Calculated properties

At the r²SCAN+rVV10 level, the ligand transfer F* + AlH(CH3)2 → H* + AlF(CH3)2, which hands H to a top Li atom (originally bonded to 5 F) on LiF(100) (1.18 nm² cell) (remark: not checked against measurements; the ligand ends on another atom) shows a reaction energy (from the separated reactants to the separated products) of 0.71 eV.

At the rev-vdW-DF2 level, CH2C(CH2)NCHCHN* dissociation to CH2C(CH2)N* + CHCHN* on NiAl(100)-Al (remark: not checked against measurements) shows a reaction energy (each species adsorbed separately) of -1.55 eV.

At the RPBE//r²SCAN+rVV10 level, the reaction AsH3(g) → AsH2* + H* (dissociative adsorption; AsH2 goes to the Ge atom and H to the P atom) at the two atoms of one dimer (bare Ge and bare P) on clean Ge(001)-(2×1) (cell cross-section 2.56 nm² parallel to the surface) (remark: not checked against measurements) shows a reaction energy (from the separated reactants to the product) of -0.96 eV.

According to r²SCAN+rVV10//rev-vdW-DF2, the reaction Ru(PhEt)(chd)* → Ru(PhEt)* + chd* on Ru(10-11) (PhEt: ethylbenzene, chd: 1,3-cyclohexadiene) (remark: this method puts whole depositions too far uphill; an adsorbed state has a lower form, perhaps behind a barrier) has a reaction energy (each species adsorbed separately) of -3.22 eV.

At the PBE0-D3(BJ) on r²SCAN+rVV10 geometries level, the reaction Hf-O + NH3 → Hf-NH2 + H-O of one molecule with one Hf-O bond in non-crystalline HfAl2O5 (at one representative 2.07 Å Hf–O bond, attacked Hf coordinated by 7 O, leaving O by 1 Al and 2 Hf at 109° and 114° to that bond) (remark: the same calculation in r2SCAN+rVV10 missed its lab check on reaction energies; a learned potential made the glass; other bonds change too; the search is unsure in glasses with a metal; the molecule splits at another bond first; the attacked bond doesn't fully break) shows a reaction energy (from the free gas and the empty glass, negative if favourable) of 1.70 eV.

According to r²SCAN on r²SCAN+rVV10 geometries, the reaction Te-O + H2O → Te-OH + H-O of one molecule with one Te-O bond in amorphous TeO2 (mean over 3 typical bonds) (remark: the same calculation in r2SCAN+rVV10 missed its lab check on reaction energies; a learned potential made the glass; many such bonds gave no path; at some sites the attacked bond doesn't fully break) has a reaction energy (from the free gas and the empty glass, negative if favourable) of 0.39 eV.

At the rev-vdW-DF2//r²SCAN+rVV10 level, the reaction O-H* + Zr(NEt2)4 → O-Zr(NEt2)3* + HNEt2 (first ligand exchange) on hydroxylated monoclinic ZrO2(-111), with 4.5 bridging OH per nm² (1.33 nm² cell) (remark: not checked against measurements) shows a reaction energy (from the separated reactants to the separated products) of -2.40 eV, a reaction energy (from the separated reactants to the separated products, at the best site found) of -2.48 eV and a reaction energy (from the separated reactants to the adsorbed products, before desorption) of -2.33 eV.

According to RPBE//rev-vdW-DF2, the reaction cyclo[C(CH2CH3)CH2CH2CHCH]* → EtCpH* + H* on Rh(100) (EtCpH: 1-ethylcyclopentadiene) (remark: not checked against measurements) has a reaction energy (each species adsorbed separately) of -0.27 eV.

According to optB88-vdW//rev-vdW-DF2, the elementary step Hf(NH)I3* → HfI3* + NH* on HfN(100) with mixed Hf/N termination (remark: this method puts whole depositions too far uphill) has a reaction energy (each species adsorbed separately) of 2.16 eV.

According to r²SCAN+rVV10, the etch step *RuF2 + *F → RuF3(g) (the Ru is an adatom, and takes F from the terrace) on RuAl(110) with 4.0 fluorine atoms per square nanometre on the terrace (simulation cell with a 1.00 nm² cross-section parallel to the surface) (remark: not checked against measurements; its electronic state is in doubt; r2SCAN+rVV10's magnetism here may be an artefact) has a reaction energy (to the adsorbed products, before desorption) of 0.93 eV.

At the r²SCAN+rVV10 level, the etch step (*Ge)(*GeH)2Ge• + XeF2(g) → (*Ge)(*GeH)2GeF + XeF(g) (the dangling bond taking F from XeF2) on H/Ge(110) at a coverage of one H on every top-layer Ge atom (computational cell spanning 1.36 nm² in the surface plane) (remark: not checked against measurements; other bonds change too) shows a reaction energy (from the separated reactants to the separated products) of -2.34 eV, a reaction energy (from the separated reactants to the adsorbed products, before desorption) of -4.69 eV and a desorption energy of the gaseous product of 2.35 eV.

At the optB88-vdW//rev-vdW-DF2 level, the reaction H2O2* → 2 OH* on Ir(111) precovered with 1.9 (Cp) per nm² (1.61 nm² cell) (remark: not checked against measurements; the layer has a lower arrangement that the search missed) shows a reaction energy (each species adsorbed separately) of -2.59 eV.

At the r²SCAN+rVV10 level, the reaction O-H* + Ga(NMe2)3 → O-Ga(NMe2)2* + HNMe2 (first ligand exchange) on hydroxylated α-Al2O3(0001) with 15.3 bridging OH per nm² (calculated in a cell of 1.37 square nanometers) (remark: not checked against measurements; other bonds change too) shows a reaction energy (from the separated reactants to the separated products) of -1.07 eV, a reaction energy (from the separated reactants to the adsorbed products, before desorption) of -1.84 eV and a desorption energy of the gaseous product of 0.77 eV.

According to RPBE//rev-vdW-DF2, the reaction Zr(CH3O)(MeCp)2* → Zr(MeCp)2* + CH3O* on Al-terminated D023-ZrAl3(110) (remark: this method puts whole depositions too far uphill) has a reaction energy (each species adsorbed separately) of 0.22 eV.

At the rev-vdW-DF2 level, the reaction Al(acac)Cl* → AlCl* + acac* on Al-terminated Ni2Al3(10-11) (acac: acetylacetonate) (remark: this method puts whole depositions too far uphill) shows a reaction energy (each species adsorbed separately) of 0.22 eV.

At the RPBE//r²SCAN+rVV10 level, the etch step SF4(g) → F (on 2 Ga) + SF3 (on 1 O) (SF4 breaking its S-F bond) on bare (010) surface of β-Ga2O3 (computational cell spanning 1.37 nm² in the surface plane) (remark: not checked against measurements; the surface is metastable, as it has a lower form) shows a reaction energy (from the separated reactants to the product) of -1.04 eV.